Calculated properties

According to harmonic transition-state theory on optB88-vdW//rev-vdW-DF2, C$_{2}$H$_{5}$_ad → C$_{2}$H$_{4}$_ad + H_ad on PtSi (011) (Si-terminated, axes b < a < c) (remark: the same calculation in rev-vdW-DF2 missed its lab check on barriers) has a base-10 logarithm of the forward reaction rate constant in s⁻¹ at 200 °C of -2.4, a base-10 logarithm of the forward reaction rate constant in s⁻¹ at 300 °C of 0.3, a base-10 logarithm of the forward reaction rate constant in s⁻¹ at 400 °C of 2.2 and a log10 of the reverse rate coefficient in s⁻¹ per surface site at 300 °C, for unit coverages of the reacting species of -0.3.

According to harmonic transition-state theory on optB88-vdW//rev-vdW-DF2, the reaction Ru(CH3C(O)CHC(CH2)O)(acac)(CO)2* → Ru(acac)(CO)2* + CH3C(O)CHC(CH2)O* on Ru(10-11) (acac: acetylacetonate) (remark: the same calculation in rev-vdW-DF2 missed its lab check on barriers; close to its periodic image, so may depend on the cell's size) has a base-10 logarithm of the forward reaction rate constant in s⁻¹ at 200 °C of 6.2, a base-10 logarithm of the forward reaction rate constant in s⁻¹ at 300 °C of 7.1, a base-10 logarithm of the forward reaction rate constant in s⁻¹ at 400 °C of 7.8 and a log10 of the reverse rate coefficient in s⁻¹ per surface site at 300 °C, for unit coverages of the reacting species of -0.5.

At the harmonic transition-state theory on rev-vdW-DF2 level, the decomposition of SiBr$_{2}$CH$_{3}$* into CH$_{3}$* + SiBr$_{2}$* on the Si-terminated (021) facet of TiSi$_{2}$ in the C49 structure (cell axes a < c < b) (remark: this method missed its lab check on barriers; a lower path, on which other bonds change too, may exist) shows a base-10 logarithm of the forward reaction rate constant in s⁻¹ at 200 °C of -3.1, a base-10 logarithm of the forward reaction rate constant in s⁻¹ at 300 °C of -0.4, a base-10 logarithm of the forward reaction rate constant in s⁻¹ at 400 °C of 1.6 and a log10 of the reverse rate coefficient in s⁻¹ per surface site at 300 °C, for unit coverages of the reacting species of -2.8.

According to harmonic transition-state theory on optB88-vdW//rev-vdW-DF2, NHNH* dissociation to 2 NH* on W(110) (remark: the same calculation in rev-vdW-DF2 missed its lab check on barriers) has a base-10 logarithm of the forward reaction rate constant in s⁻¹ at 200 °C of 12.3, a base-10 logarithm of the forward reaction rate constant in s⁻¹ at 300 °C of 12.5, a base-10 logarithm of the forward reaction rate constant in s⁻¹ at 400 °C of 12.7, a log10 of the reverse rate coefficient in s⁻¹ per surface site at 300 °C, for unit coverages of the reacting species of -10.8 and a log10 of the reactive sticking coefficient at 300 °C of 0.0.

According to harmonic transition-state theory on rev-vdW-DF2, the reaction cyclo[C(CH2CH3)(SiI2)CHCHCHCH]* → (EtCp)* + SiI2* on Si-terminated IrSi(011) (axes b < a < c) (remark: this method missed its lab check on barriers; a lower path, on which other bonds change too, may exist) has a base-10 logarithm of the forward reaction rate constant in s⁻¹ at 200 °C of 3.5, a base-10 logarithm of the forward reaction rate constant in s⁻¹ at 300 °C of 5.3, a base-10 logarithm of the forward reaction rate constant in s⁻¹ at 400 °C of 6.6 and a log10 of the reverse rate coefficient in s⁻¹ per surface site at 300 °C, for unit coverages of the reacting species of 5.3.

According to harmonic transition-state theory on r2SCAN+rVV10//rev-vdW-DF2, the reaction Ni(iPr-amd)* → Ni(CH3CH(CH3)NC(CH3)NC(CH3)CH3)* + H* on Ni-terminated δ-Ni2Si(100) (axes b < a < c) (iPr-amd: N,N'-diisopropylacetamidinate) (remark: the same calculation in rev-vdW-DF2 missed its lab check on barriers) has a base-10 logarithm of the forward reaction rate constant in s⁻¹ at 200 °C of 8.6, a base-10 logarithm of the forward reaction rate constant in s⁻¹ at 300 °C of 9.5, a base-10 logarithm of the forward reaction rate constant in s⁻¹ at 400 °C of 10.2 and a log10 of the reverse rate coefficient in s⁻¹ per surface site at 300 °C, for unit coverages of the reacting species of 8.3.

At the harmonic transition-state theory on RPBE//rev-vdW-DF2 level, H–N bond cleavage in adsorbed NH, leaving H* and N*, on Mo$_{5}$Si$_{3}$(110) with Si termination shows a base-10 logarithm of the forward reaction rate constant in s⁻¹ at 200 °C of -1.7, a base-10 logarithm of the forward reaction rate constant in s⁻¹ at 300 °C of 0.9, a base-10 logarithm of the forward reaction rate constant in s⁻¹ at 400 °C of 2.8 and a log10 of the reverse rate coefficient in s⁻¹ per surface site at 300 °C, for unit coverages of the reacting species of 1.9.

At the harmonic transition-state theory on RPBE//rev-vdW-DF2 level, Al(CH$_{3}$)$_{2}$Cl* + TiCl$_{4}$* -> Al(CH$_{3}$)$_{2}$Cl$_{2}$* + TiCl$_{3}$* on γ-TiAl(110) with Al termination (remark: may include the slab's own magnetism; only an estimate, as no saddle converged) shows a log10 of the forward rate coefficient in s⁻¹ per surface site at 200 °C, for unit coverages of the reactants of 6.4, a log10 of the forward rate coefficient in s⁻¹ per surface site at 300 °C, for unit coverages of the reactants of 7.6, a log10 of the forward rate coefficient in s⁻¹ per surface site at 400 °C, for unit coverages of the reactants of 8.5 and a log10 of the reverse rate coefficient in s⁻¹ per surface site at 300 °C, for unit coverages of the reacting species of 6.9.

According to harmonic transition-state theory on rev-vdW-DF2, dissociation of adsorbed CH$_{2}$C(CH)O into CH$_{2}$CCH* and O* on Si-terminated NiSi$_{2}$(111) (remark: this method missed its lab check on barriers) has a base-10 logarithm of the forward reaction rate constant in s⁻¹ at 200 °C of 1.9, a base-10 logarithm of the forward reaction rate constant in s⁻¹ at 300 °C of 4.0, a base-10 logarithm of the forward reaction rate constant in s⁻¹ at 400 °C of 5.5 and a log10 of the reverse rate coefficient in s⁻¹ per surface site at 300 °C, for unit coverages of the reacting species of 6.7.

According to harmonic transition-state theory on RPBE//rev-vdW-DF2, the elementary step CHC(O)CHCO* + * → OCCHCO* + CH* on Co(0001) has a base-10 logarithm of the forward reaction rate constant in s⁻¹ at 200 °C of 10.6, a base-10 logarithm of the forward reaction rate constant in s⁻¹ at 300 °C of 11.0, a base-10 logarithm of the forward reaction rate constant in s⁻¹ at 400 °C of 11.4 and a log10 of the reverse rate coefficient in s⁻¹ per surface site at 300 °C, for unit coverages of the reacting species of 6.7.

According to harmonic transition-state theory on rev-vdW-DF2, the reaction Ir(C2H4)2* → Ir(C2H4)* + C2H4* on Ir(111) (remark: this method missed its lab check on barriers) has a base-10 logarithm of the forward reaction rate constant in s⁻¹ at 200 °C of 10.0, a base-10 logarithm of the forward reaction rate constant in s⁻¹ at 300 °C of 10.4, a base-10 logarithm of the forward reaction rate constant in s⁻¹ at 400 °C of 10.7 and a log10 of the reverse rate coefficient in s⁻¹ per surface site at 300 °C, for unit coverages of the reacting species of 8.3.

According to harmonic transition-state theory on r2SCAN+rVV10//rev-vdW-DF2, CH$_{3}$Cl* → CH$_{3}$* + Cl* on Mo(321) (remark: the same calculation in rev-vdW-DF2 missed its lab check on barriers) has a base-10 logarithm of the forward reaction rate constant in s⁻¹ at 200 °C of 10.9, a base-10 logarithm of the forward reaction rate constant in s⁻¹ at 300 °C of 11.3, a base-10 logarithm of the forward reaction rate constant in s⁻¹ at 400 °C of 11.5, a log10 of the reverse rate coefficient in s⁻¹ per surface site at 300 °C, for unit coverages of the reacting species of -15.3 and a log10 of the reactive sticking coefficient at 300 °C of 0.0.

At the harmonic transition-state theory on optB88-vdW//rev-vdW-DF2 level, the surface dissociation step SiH$_{2}$F* + * → SiHF* + H* on Si/Ti-terminated Ti$_{5}$Si$_{3}$(0001) (remark: the same calculation in rev-vdW-DF2 missed its lab check on barriers; the program warned about an electronic state) shows a base-10 logarithm of the forward reaction rate constant in s⁻¹ at 200 °C of 8.1, a base-10 logarithm of the forward reaction rate constant in s⁻¹ at 300 °C of 8.9, a base-10 logarithm of the forward reaction rate constant in s⁻¹ at 400 °C of 9.5 and a log10 of the reverse rate coefficient in s⁻¹ per surface site at 300 °C, for unit coverages of the reacting species of 3.0.

According to harmonic transition-state theory on r2SCAN+rVV10//rev-vdW-DF2, CHCHCHCCCHO* → CCHCHCCCHO* + H* on Rh(211) (remark: the same calculation in rev-vdW-DF2 missed its lab check on barriers; the slab's lower magnetic state isn't used) has a base-10 logarithm of the forward reaction rate constant in s⁻¹ at 200 °C of 10.7, a base-10 logarithm of the forward reaction rate constant in s⁻¹ at 300 °C of 11.1, a base-10 logarithm of the forward reaction rate constant in s⁻¹ at 400 °C of 11.4 and a log10 of the reverse rate coefficient in s⁻¹ per surface site at 300 °C, for unit coverages of the reacting species of 5.9.

According to harmonic transition-state theory on optB88-vdW//rev-vdW-DF2, the surface dissociation step Al(C$_{2}$H$_{5}$)I* + * → Al(C$_{2}$H$_{5}$)* + I* on Al/Sc-terminated Al$_{3}$Sc(111) (remark: the same calculation in rev-vdW-DF2 missed its lab check on barriers) has a base-10 logarithm of the forward reaction rate constant in s⁻¹ at 200 °C of 12.1, a base-10 logarithm of the forward reaction rate constant in s⁻¹ at 300 °C of 12.2, a base-10 logarithm of the forward reaction rate constant in s⁻¹ at 400 °C of 12.2 and a log10 of the reverse rate coefficient in s⁻¹ per surface site at 300 °C, for unit coverages of the reacting species of 11.2.

At the harmonic transition-state theory on optB88-vdW//rev-vdW-DF2 level, the surface reaction C$_{2}$H$_{2}$* → CHC* + H* on the Si-terminated MnP-type RhSi(011) surface (axes b < a < c) (remark: the same calculation in rev-vdW-DF2 missed its lab check on barriers) shows a base-10 logarithm of the forward reaction rate constant in s⁻¹ at 200 °C of -0.1, a base-10 logarithm of the forward reaction rate constant in s⁻¹ at 300 °C of 2.2, a base-10 logarithm of the forward reaction rate constant in s⁻¹ at 400 °C of 3.9, a log10 of the reverse rate coefficient in s⁻¹ per surface site at 300 °C, for unit coverages of the reacting species of 7.7 and a log10 of the reactive sticking coefficient at 300 °C of 0.0.

At the harmonic transition-state theory on optB88-vdW//rev-vdW-DF2 level, the reaction SiCl2CH3* → SiClCH3* + Cl* on Si-terminated ZrSi2(021) (axes c < a < b) (remark: the same calculation in rev-vdW-DF2 missed its lab check on barriers; the barrier may be too low, as DFT didn't follow the whole path) shows a base-10 logarithm of the forward reaction rate constant in s⁻¹ at 200 °C of 7.8, a base-10 logarithm of the forward reaction rate constant in s⁻¹ at 300 °C of 8.6, a base-10 logarithm of the forward reaction rate constant in s⁻¹ at 400 °C of 9.2 and a log10 of the reverse rate coefficient in s⁻¹ per surface site at 300 °C, for unit coverages of the reacting species of 4.6.

According to harmonic transition-state theory on rev-vdW-DF2, the dissociation of adsorbed CH$_{2}$NH$_{2}$ into adsorbed CH$_{2}$ and NH$_{2}$ on the Si-terminated CoSi$_{2}$(111) surface (remark: this method missed its lab check on barriers) has a base-10 logarithm of the forward reaction rate constant in s⁻¹ at 200 °C of 7.6, a base-10 logarithm of the forward reaction rate constant in s⁻¹ at 300 °C of 8.7, a base-10 logarithm of the forward reaction rate constant in s⁻¹ at 400 °C of 9.5 and a log10 of the reverse rate coefficient in s⁻¹ per surface site at 300 °C, for unit coverages of the reacting species of 0.3.

According to harmonic transition-state theory on RPBE//rev-vdW-DF2, the dissociation of adsorbed Ti(C$_{2}$H$_{4}$)Br$_{3}$ into adsorbed TiBr$_{3}$ and C$_{2}$H$_{4}$ on the Al-terminated Al$_{3}$Ti(110) surface has a base-10 logarithm of the forward reaction rate constant in s⁻¹ at 200 °C of 8.6, a base-10 logarithm of the forward reaction rate constant in s⁻¹ at 300 °C of 9.4 and a base-10 logarithm of the forward reaction rate constant in s⁻¹ at 400 °C of 10.0.

At the harmonic transition-state theory on rev-vdW-DF2 level, CH$_{3}$OH(ads) → CH$_{3}$O(ads) + H(ads) on ε-TaN(10$\bar{1}$1) (N termination) (remark: this method missed its lab check on barriers) shows a base-10 logarithm of the forward reaction rate constant in s⁻¹ at 200 °C of 11.8, a base-10 logarithm of the forward reaction rate constant in s⁻¹ at 300 °C of 11.9, a base-10 logarithm of the forward reaction rate constant in s⁻¹ at 400 °C of 11.9, a log10 of the reverse rate coefficient in s⁻¹ per surface site at 300 °C, for unit coverages of the reacting species of -4.1 and a log10 of the reactive sticking coefficient at 300 °C of 0.0.

According to harmonic transition-state theory on RPBE//rev-vdW-DF2, the reaction of adsorbed H$_{2}$O with adsorbed Cl to produce adsorbed HCl and OH on the Mo/N-terminated (001) surface of β-Mo$_{2}$N (remark: a lower minimum lies just before the saddle) has a log10 of the forward rate coefficient in s⁻¹ per surface site at 200 °C, for unit coverages of the reactants of 0.3, a log10 of the forward rate coefficient in s⁻¹ per surface site at 300 °C, for unit coverages of the reactants of 2.7 and a log10 of the forward rate coefficient in s⁻¹ per surface site at 400 °C, for unit coverages of the reactants of 4.3.

According to harmonic transition-state theory on rev-vdW-DF2, N atom transfer from adsorbed CH2C(C)N to the Al-terminated Al3Ta(110) surface, leaving CH2CC* (remark: this method missed its lab check on barriers) has a base-10 logarithm of the forward reaction rate constant in s⁻¹ at 200 °C of -0.6, a base-10 logarithm of the forward reaction rate constant in s⁻¹ at 300 °C of 2.0, a base-10 logarithm of the forward reaction rate constant in s⁻¹ at 400 °C of 3.8 and a log10 of the reverse rate coefficient in s⁻¹ per surface site at 300 °C, for unit coverages of the reacting species of 5.0.

At the harmonic transition-state theory on optB88-vdW//rev-vdW-DF2 level, the reaction SiCl2I* → SiClI* + Cl* on Si-terminated TiSi(210) (axes b < c < a) (remark: the same calculation in rev-vdW-DF2 missed its lab check on barriers) shows a base-10 logarithm of the forward reaction rate constant in s⁻¹ at 200 °C of 11.5, a base-10 logarithm of the forward reaction rate constant in s⁻¹ at 300 °C of 11.7, a base-10 logarithm of the forward reaction rate constant in s⁻¹ at 400 °C of 11.9 and a log10 of the reverse rate coefficient in s⁻¹ per surface site at 300 °C, for unit coverages of the reacting species of 9.7.

According to harmonic transition-state theory on RPBE//rev-vdW-DF2, the dissociation of adsorbed Si$_{2}$H$_{6}$ into adsorbed SiH$_{3}$SiH$_{2}$ and H on Ni/Si-terminated NiSi(111) at a preadsorbed Si coverage of 2.6 nm⁻² (1.16 nm² surface supercell) (remark: the reactant is unbound in this method, so this means little) has a base-10 logarithm of the forward reaction rate constant in s⁻¹ at 200 °C of 6.5, a base-10 logarithm of the forward reaction rate constant in s⁻¹ at 300 °C of 7.3 and a base-10 logarithm of the forward reaction rate constant in s⁻¹ at 400 °C of 7.9.

According to harmonic transition-state theory on optB88-vdW//rev-vdW-DF2, the elementary step SiHCl$_{3}$* + * → SiHCl$_{2}$* + Cl* on tetragonal WSi$_{2}$(112) with Si termination (remark: the same calculation in rev-vdW-DF2 missed its lab check on barriers) has a base-10 logarithm of the forward reaction rate constant in s⁻¹ at 200 °C of 6.1, a base-10 logarithm of the forward reaction rate constant in s⁻¹ at 300 °C of 7.1, a base-10 logarithm of the forward reaction rate constant in s⁻¹ at 400 °C of 7.9, a log10 of the reverse rate coefficient in s⁻¹ per surface site at 300 °C, for unit coverages of the reacting species of -4.6 and a log10 of the reactive sticking coefficient at 300 °C of -4.8.

According to harmonic transition-state theory on optB88-vdW//rev-vdW-DF2, CCHCHC* dissociation to 2 CHC* on Ni(111) (remark: the same calculation in rev-vdW-DF2 missed its lab check on barriers) has a base-10 logarithm of the forward reaction rate constant in s⁻¹ at 200 °C of -1.1, a base-10 logarithm of the forward reaction rate constant in s⁻¹ at 300 °C of 1.4, a base-10 logarithm of the forward reaction rate constant in s⁻¹ at 400 °C of 3.3 and a log10 of the reverse rate coefficient in s⁻¹ per surface site at 300 °C, for unit coverages of the reacting species of 3.1.

At the harmonic transition-state theory on RPBE//rev-vdW-DF2 level, the elementary step CCCCC* → CCCC* + C* on NbSi$_{2}$(10$\bar{1}$2) with Si termination (remark: the surface itself rearranges) shows a base-10 logarithm of the forward reaction rate constant in s⁻¹ at 200 °C of -2.2, a base-10 logarithm of the forward reaction rate constant in s⁻¹ at 300 °C of 0.4, a base-10 logarithm of the forward reaction rate constant in s⁻¹ at 400 °C of 2.2 and a log10 of the reverse rate coefficient in s⁻¹ per surface site at 300 °C, for unit coverages of the reacting species of -2.4.

At the harmonic transition-state theory on RPBE//rev-vdW-DF2 level, the elementary reaction *Al(acac)I2 → *Al(acac)I + *I over Al/Rh-terminated RhAl(110) (acac: acetylacetonate) (remark: an adsorbate has partly split; the barrier may be too low, as DFT didn't follow the whole path) shows a base-10 logarithm of the forward reaction rate constant in s⁻¹ at 200 °C of 12.1, a base-10 logarithm of the forward reaction rate constant in s⁻¹ at 300 °C of 12.2 and a base-10 logarithm of the forward reaction rate constant in s⁻¹ at 400 °C of 12.2.

At the harmonic transition-state theory on RPBE//rev-vdW-DF2 level, the surface dissociation step CHCCHCC* + * → CCCHCC* + H* on Al/Co-terminated CoAl(110) shows a base-10 logarithm of the forward reaction rate constant in s⁻¹ at 200 °C of 3.0, a base-10 logarithm of the forward reaction rate constant in s⁻¹ at 300 °C of 4.8, a base-10 logarithm of the forward reaction rate constant in s⁻¹ at 400 °C of 6.1 and a log10 of the reverse rate coefficient in s⁻¹ per surface site at 300 °C, for unit coverages of the reacting species of 5.6.

According to harmonic transition-state theory on r2SCAN+rVV10//rev-vdW-DF2, the reaction Me-amd* → CH3NC(CH3)NCH2* + H* on Al-terminated θ-CuAl2(001) (Me-amd: N,N'-dimethylacetamidinate) (remark: the same calculation in rev-vdW-DF2 missed its lab check on barriers) has a base-10 logarithm of the forward reaction rate constant in s⁻¹ at 200 °C of 2.0, a base-10 logarithm of the forward reaction rate constant in s⁻¹ at 300 °C of 3.7, a base-10 logarithm of the forward reaction rate constant in s⁻¹ at 400 °C of 5.0 and a log10 of the reverse rate coefficient in s⁻¹ per surface site at 300 °C, for unit coverages of the reacting species of 3.7.

According to harmonic transition-state theory on RPBE//rev-vdW-DF2, the surface dissociation step CH$_{2}$CHCHCH* + * → CHCHCHCH* + H* on N/Ti-terminated TiN(100) has a base-10 logarithm of the forward reaction rate constant in s⁻¹ at 200 °C of -1.4, a base-10 logarithm of the forward reaction rate constant in s⁻¹ at 300 °C of 1.0, a base-10 logarithm of the forward reaction rate constant in s⁻¹ at 400 °C of 2.7 and a log10 of the reverse rate coefficient in s⁻¹ per surface site at 300 °C, for unit coverages of the reacting species of 8.1.